| compound | symmetry | system | theory | remark | surface energy γ [J m⁻²] |
|---|---|---|---|---|---|
| (211) cubic Ti₂TcOs surface | #225 | - | r2SCAN+rVV10 | - | 3.4 |
| (110) tetragonal ordered In₀.₇₅Al₀.₂₅P surface | #121 | - | DFT-r2SCAN | - | 0.8 |
| (101̄1) hexagonal Y₅Ge₃C surface | #193 | - | r2SCAN+rVV10 | perhaps lowered by a distortion | 1.3 |
| (001) orthorhombic Ba₂TiS₄ surface | #62 | - | r2SCAN+rVV10 | - | 0.4 |
| (001) orthorhombic PbGeSe₂ surface | #26 | - | r2SCAN+rVV10 | may be polar | 0.4 |
| monoclinic calcium molybdate (CaMoO₄) | #12 | (010) slab | DFT-r2SCAN | - | 0.4 |
| (101) tetragonal CaAl₁₂ surface | #139 | - | DFT-r2SCAN | - | 0.9 |
| (210) cubic ordered Hg₀.₂₅Zn₀.₇₅S surface | #215 | - | r2SCAN+rVV10 | - | 0.7 |